Simulation summary

r2SCAN on r2SCAN+rVV10 geometries gives one Ar atom in methyl-terminated OSG (SiCOH) with Me/Si ≈ 0.67 (Si27C18O45H54 cell) (single-cell bottleneck, center-to-nearest-atom distance 1.71 Å in the pristine glass, closest approach 2.58 Å between Ar and H) (remark: not checked against measurements; the glass is a bond-switching model) a permeation barrier (highest point on the lowest-barrier path through the glass, relative to the free gas) of 0.13 eV and an E_a for diffusion (highest transition state on the easiest route through the glass vs. the most stable site) of 0.19 eV. r2SCAN on r2SCAN+rVV10 geometries predicts that one H2O molecule in amorphous SiO2 of low density (remark: not checked against measurements; the glass is a bond-switching model; in some cells what the saddle joins is unconfirmed, or a lower path may be missing, or the top is approximate, as no saddle converged, or one of the path's saddles is unconfirmed, so the barrier may be too low) has a median E_a for permeation (highest transition state on the easiest route through the glass vs. the free gas, n = 5 cells) of -0.16 eV and a median migration energy E_m of 5 model cells (deepest site to the peak of the lowest-barrier path across the glass) of 0.22 eV.